Crystal	Case	Method	Average Born effective charge of Sr [e]	Average Born effective charge of Hf [e]	Average Born effective charge of Zr [e]	Average Born effective charge of W [e]	Average Born effective charge of O [e]
polar orthorhombic (Pca21) Hf0.5Zr0.5O2 with Sr on 6.25% of the cation sites and W on 6.25% of the cation sites	stress-free, one quasi-random Hf14Zr14Sr2W2O64 cell	r²SCAN+rVV10	2.64	5.28	5.36	6.66	-2.62